Simulation summary

formula & case & theory & remark & result \\
\hline
neutral S atom interacting with a neutral Au atom in vacuum & lowest-energy state found, zero impact parameter, as a function of c.m. collision energy & scalar-relativistic ωB97M-V & not checked against measurements & distance of closest approach r_0 at E = 1000 eV 0.599 Å; distance of closest approach r_0 at E = 3000 eV 0.4205 Å \\
neutral Zr atom interacting with a neutral Te atom in vacuum & lowest-energy state found, zero impact parameter, as a function of c.m. collision energy & scalar-relativistic PBE0 & not checked against measurements & distance of closest approach r_0 at E = 1000 eV 0.703 Å; distance of closest approach r_0 at E = 3000 eV 0.4993 Å \\
an isolated pair of neutral Al and Re atoms & lowest electronic state found, head-on collision, by centre-of-mass energy & scalar-relativistic r²SCAN & not checked against measurements & distance of closest approach r_0 at E = 300 eV 0.786 Å; distance of closest approach r_0 at E = 1000 eV 0.555 Å; distance of closest approach r_0 at E = 3000 eV 0.3859 Å \\
neutral O atom interacting with a neutral Co atom in vacuum & lowest-energy state found, zero impact parameter, as a function of c.m. collision energy & scalar-relativistic CCSD(T) & not checked against measurements & distance of closest approach r_0 at E = 1000 eV 0.3795 Å; distance of closest approach r_0 at E = 3000 eV 0.2362 Å \\
an isolated pair of neutral P and In atoms & lowest electronic state found, head-on collision, by centre-of-mass energy & scalar-relativistic PBE0 & not checked against measurements & distance of closest approach r_0 at E = 1000 eV 0.556 Å; distance of closest approach r_0 at E = 3000 eV 0.377 Å \\
neutral As atom interacting with a neutral Nb atom in vacuum & lowest-energy state found, zero impact parameter, as a function of c.m. collision energy & scalar-relativistic MP2 & not checked against measurements & distance of closest approach r_0 at E = 1000 eV 0.619 Å; distance of closest approach r_0 at E = 3000 eV 0.4433 Å \\
neutral C atom interacting with a neutral K atom in vacuum & lowest-energy state found, zero impact parameter, as a function of c.m. collision energy & scalar-relativistic CCSD(T) & not checked against measurements & distance of closest approach r_0 at E = 1 eV 1.774 Å; distance of closest approach r_0 at E = 3 eV 1.574 Å; distance of closest approach r_0 at E = 10 eV 1.234 Å; distance of closest approach r_0 at E = 30 eV 0.979 Å; distance of closest approach r_0 at E = 100 eV 0.742 Å; distance of closest approach r_0 at E = 300 eV 0.519 Å \\
an isolated pair of neutral Al and In atoms & lowest electronic state found, head-on collision, by centre-of-mass energy & scalar-relativistic Hartree-Fock & not checked against measurements & distance of closest approach r_0 at E = 1000 eV 0.532 Å; distance of closest approach r_0 at E = 3000 eV 0.3603 Å \\
neutral Cr atom interacting with a neutral Kr atom in vacuum & lowest-energy state found, zero impact parameter, as a function of c.m. collision energy & scalar-relativistic r²SCAN & not checked against measurements & distance of closest approach r_0 at E = 1000 eV 0.564 Å; distance of closest approach r_0 at E = 3000 eV 0.3902 Å \\
neutral Mg atom interacting with a neutral Rb atom in vacuum & lowest-energy state found, zero impact parameter, as a function of c.m. collision energy & scalar-relativistic PBE0 & not checked against measurements & distance of closest approach r_0 at E = 1000 eV 0.4879 Å; distance of closest approach r_0 at E = 3000 eV 0.318 Å \\
an isolated pair of neutral As and Sn atoms & lowest electronic state found, head-on collision, by centre-of-mass energy & scalar-relativistic Hartree-Fock & not checked against measurements & distance of closest approach r_0 at E = 1 eV 2.052 Å; distance of closest approach r_0 at E = 3 eV 1.920 Å; distance of closest approach r_0 at E = 10 eV 1.679 Å; distance of closest approach r_0 at E = 30 eV 1.426 Å; distance of closest approach r_0 at E = 100 eV 1.139 Å; distance of closest approach r_0 at E = 300 eV 0.903 Å \\
neutral V atom interacting with a neutral Y atom in vacuum & lowest-energy state found, zero impact parameter, as a function of c.m. collision energy & scalar-relativistic PBE0 & not checked against measurements & distance of closest approach r_0 at E = 1 eV 1.811 Å; distance of closest approach r_0 at E = 3 eV 1.683 Å; distance of closest approach r_0 at E = 10 eV 1.493 Å; distance of closest approach r_0 at E = 30 eV 1.284 Å; distance of closest approach r_0 at E = 100 eV 1.032 Å; distance of closest approach r_0 at E = 300 eV 0.805 Å \\
isolated neutral Zn–Zn atom pair & lowest-energy state found, zero impact parameter, as a function of c.m. collision energy & scalar-relativistic PBE0 & not checked against measurements & distance of closest approach r_0 at E = 1000 eV 0.554 Å; distance of closest approach r_0 at E = 3000 eV 0.3893 Å \\
an isolated pair of neutral Si and Rb atoms & lowest electronic state found, head-on collision, by centre-of-mass energy & scalar-relativistic Hartree-Fock & not checked against measurements & distance of closest approach r_0 at E = 1000 eV 0.513 Å; distance of closest approach r_0 at E = 3000 eV 0.3352 Å \\
an isolated pair of neutral He and Pt atoms & lowest electronic state found, head-on collision, by centre-of-mass energy & scalar-relativistic ωB97M-V & not checked against measurements & distance of closest approach r_0 at E = 300 eV 0.4756 Å; distance of closest approach r_0 at E = 1000 eV 0.3029 Å; distance of closest approach r_0 at E = 3000 eV 0.1854 Å \\
neutral B atom interacting with a neutral Nb atom in vacuum & lowest-energy state found, zero impact parameter, as a function of c.m. collision energy & scalar-relativistic PBE0 & not checked against measurements & distance of closest approach r_0 at E = 1 eV 1.423 Å; distance of closest approach r_0 at E = 3 eV 1.354 Å; distance of closest approach r_0 at E = 10 eV 1.210 Å; distance of closest approach r_0 at E = 30 eV 1.022 Å; distance of closest approach r_0 at E = 100 eV 0.792 Å; distance of closest approach r_0 at E = 300 eV 0.577 Å \\
neutral H atom interacting with a neutral Pt atom in vacuum & lowest-energy state found, zero impact parameter, as a function of c.m. collision energy & scalar-relativistic PBE0 & not checked against measurements & distance of closest approach r_0 at E = 300 eV 0.3744 Å; distance of closest approach r_0 at E = 1000 eV 0.2251 Å; distance of closest approach r_0 at E = 3000 eV 0.1313 Å \\
an isolated pair of neutral Ga and Pb atoms & lowest electronic state found, head-on collision, by centre-of-mass energy & scalar-relativistic MP2 & not checked against measurements & distance of closest approach r_0 at E = 300 eV 0.929 Å \\
neutral P atom interacting with a neutral Zr atom in vacuum & lowest-energy state found, zero impact parameter, as a function of c.m. collision energy & scalar-relativistic ωB97M-V & not checked against measurements & distance of closest approach r_0 at E = 1 eV 1.716 Å; distance of closest approach r_0 at E = 3 eV 1.654 Å; distance of closest approach r_0 at E = 10 eV 1.508 Å; distance of closest approach r_0 at E = 30 eV 1.296 Å; distance of closest approach r_0 at E = 100 eV 1.029 Å; distance of closest approach r_0 at E = 300 eV 0.771 Å \\
neutral P atom interacting with a neutral Br atom in vacuum & lowest-energy state found, zero impact parameter, as a function of c.m. collision energy & scalar-relativistic r²SCAN & not checked against measurements & distance of closest approach r_0 at E = 1 eV 1.689 Å; distance of closest approach r_0 at E = 3 eV 1.621 Å; distance of closest approach r_0 at E = 10 eV 1.475 Å; distance of closest approach r_0 at E = 30 eV 1.275 Å; distance of closest approach r_0 at E = 100 eV 0.999 Å; distance of closest approach r_0 at E = 300 eV 0.735 Å \\
isolated neutral Xe–Xe atom pair & lowest-energy state found, zero impact parameter, as a function of c.m. collision energy & scalar-relativistic LDA & the same calculation in r2SCAN missed its lab check on noble gases' repulsion below 80 eV & distance of closest approach r_0 at E = 1000 eV 0.753 Å; distance of closest approach r_0 at E = 3000 eV 0.538 Å \\
neutral B atom interacting with a neutral Y atom in vacuum & lowest-energy state found, zero impact parameter, as a function of c.m. collision energy & scalar-relativistic LDA & not checked against measurements & distance of closest approach r_0 at E = 1 eV 1.520 Å; distance of closest approach r_0 at E = 3 eV 1.423 Å; distance of closest approach r_0 at E = 10 eV 1.236 Å; distance of closest approach r_0 at E = 30 eV 1.032 Å; distance of closest approach r_0 at E = 100 eV 0.797 Å; distance of closest approach r_0 at E = 300 eV 0.573 Å \\
neutral Be atom interacting with a neutral V atom in vacuum & lowest-energy state found, zero impact parameter, as a function of c.m. collision energy & scalar-relativistic LDA & not checked against measurements & distance of closest approach r_0 at E = 1 eV 1.571 Å; distance of closest approach r_0 at E = 3 eV 1.402 Å; distance of closest approach r_0 at E = 10 eV 1.103 Å; distance of closest approach r_0 at E = 30 eV 0.888 Å; distance of closest approach r_0 at E = 100 eV 0.666 Å; distance of closest approach r_0 at E = 300 eV 0.4586 Å \\
neutral C atom interacting with a neutral Xe atom in vacuum & lowest-energy state found, zero impact parameter, as a function of c.m. collision energy & scalar-relativistic MP2 & not checked against measurements & distance of closest approach r_0 at E = 1 eV 1.932 Å; distance of closest approach r_0 at E = 3 eV 1.704 Å; distance of closest approach r_0 at E = 10 eV 1.443 Å; distance of closest approach r_0 at E = 30 eV 1.200 Å; distance of closest approach r_0 at E = 100 eV 0.920 Å; distance of closest approach r_0 at E = 300 eV 0.663 Å \\
neutral C atom interacting with a neutral Ag atom in vacuum & lowest-energy state found, zero impact parameter, as a function of c.m. collision energy & scalar-relativistic Hartree-Fock & not checked against measurements & distance of closest approach r_0 at E = 1000 eV 0.4131 Å; distance of closest approach r_0 at E = 3000 eV 0.2657 Å \\
an isolated pair of neutral N and Rh atoms & lowest electronic state found, head-on collision, by centre-of-mass energy & scalar-relativistic Hartree-Fock & not checked against measurements & distance of closest approach r_0 at E = 3 eV 1.458 Å; distance of closest approach r_0 at E = 10 eV 1.211 Å; distance of closest approach r_0 at E = 30 eV 1.017 Å; distance of closest approach r_0 at E = 100 eV 0.811 Å; distance of closest approach r_0 at E = 300 eV 0.630 Å; distance of closest approach r_0 at E = 1000 eV 0.4272 Å \\
an isolated pair of neutral P and S atoms & lowest electronic state found, head-on collision, by centre-of-mass energy & scalar-relativistic LDA & not checked against measurements & distance of closest approach r_0 at E = 1 eV 1.457 Å; distance of closest approach r_0 at E = 3 eV 1.416 Å; distance of closest approach r_0 at E = 10 eV 1.315 Å; distance of closest approach r_0 at E = 30 eV 1.153 Å; distance of closest approach r_0 at E = 100 eV 0.895 Å; distance of closest approach r_0 at E = 300 eV 0.635 Å \\
neutral Zr atom interacting with a neutral Lu atom in vacuum & lowest-energy state found, zero impact parameter, as a function of c.m. collision energy & scalar-relativistic PBE0 & not checked against measurements & distance of closest approach r_0 at E = 1 eV 1.970 Å; distance of closest approach r_0 at E = 3 eV 1.854 Å; distance of closest approach r_0 at E = 10 eV 1.658 Å; distance of closest approach r_0 at E = 30 eV 1.432 Å; distance of closest approach r_0 at E = 100 eV 1.164 Å; distance of closest approach r_0 at E = 300 eV 0.930 Å \\
neutral S atom interacting with a neutral Os atom in vacuum & lowest-energy state found, zero impact parameter, as a function of c.m. collision energy & scalar-relativistic CCSD(T) & not checked against measurements; lacks spin-orbit coupling, which matters here & distance of closest approach r_0 at E = 1 eV 1.623 Å; distance of closest approach r_0 at E = 3 eV 1.567 Å; distance of closest approach r_0 at E = 10 eV 1.450 Å; distance of closest approach r_0 at E = 30 eV 1.279 Å; distance of closest approach r_0 at E = 100 eV 1.046 Å \\
neutral K atom interacting with a neutral Se atom in vacuum & lowest-energy state found, zero impact parameter, as a function of c.m. collision energy & scalar-relativistic CCSD(T) & not checked against measurements & distance of closest approach r_0 at E = 1 eV 2.032 Å; distance of closest approach r_0 at E = 3 eV 1.898 Å; distance of closest approach r_0 at E = 10 eV 1.641 Å; distance of closest approach r_0 at E = 30 eV 1.342 Å; distance of closest approach r_0 at E = 100 eV 1.046 Å; distance of closest approach r_0 at E = 300 eV 0.775 Å \\
neutral Mg atom interacting with a neutral Xe atom in vacuum & lowest-energy state found, zero impact parameter, as a function of c.m. collision energy & scalar-relativistic CCSD(T) & not checked against measurements & distance of closest approach r_0 at E = 1000 eV 0.540 Å; distance of closest approach r_0 at E = 3000 eV 0.3608 Å \\
neutral Ni atom interacting with a neutral Ga atom in vacuum & lowest-energy state found, zero impact parameter, as a function of c.m. collision energy & scalar-relativistic ωB97M-V & not checked against measurements & distance of closest approach r_0 at E = 1000 eV 0.546 Å; distance of closest approach r_0 at E = 3000 eV 0.3862 Å \\